Simulation summary

Formula & Symmetry & System & Functional & Remark & Result \\
\hline
Sn$_2$IF$_3$ & Cmcm & (100) surface plane, a half-occupied layer of Sn$_2$IF$_3$ termination above Sn$_2$IF$_3$, from the bulk band edges & HSE06 & - & electron affinity 2.60 eV \\
NaAlP$_2$S$_6$ & Fdd2 & (110) surface plane, 2 S (out of 6 S) termination above 4 S (out of 6 S) and P, from the bulk band edges & r2SCAN & - & electron affinity 3.79 eV \\
SrGeTeO$_6$ & P312 & interstitial Te, in the growth that favours it most & r²SCAN with HSE06 band edges & further charges may be stable & formation energy with Fermi level in mid gap 3.64 eV \\
Li2ZnSnSe4 & Pc & Al on Zn's site, in the growth that favours it most & r²SCAN with HSE06 band edges & - & formation energy with Fermi level at valence band top (charge +1) -1.15 eV; formation energy with Fermi level at valence band top (charge -1) 2.98 eV; formation energy with Fermi level at valence band top (charge -2) 5.69 eV; formation energy with Fermi level at valence band top (charge -3) 8.56 eV \\